Simulation summary

When PmUSn<sub>3</sub> in Immm is calculated with r²SCAN (remark: 4f moments left out), the total magnetic moment per atom is 0.0 μB per atom. When ordered In<sub>0.2</sub>Al<sub>0.8</sub>As in P2<sub>1</sub> is calculated with r²SCAN+rVV10, the cell volume per atom is 24 A^3/atom. We ran r²SCAN on CsAuSn<sub>2</sub>(111) surface in Fd-3m and found that its E<sub>surf</sub> is 0.4 J/m^2. We ran r²SCAN on Ta4Nb2Fe7H3 in R32 and found that its mass density is 10.95 g/cm^3, its energy above the lowest-energy combination of other phases is 91 meV/atom, its E<sub>coh</sub> per atom is 5.33 eV per atom and its electronic density of states at the Fermi level N(E<sub>F</sub>) is 0.69 per eV per atom.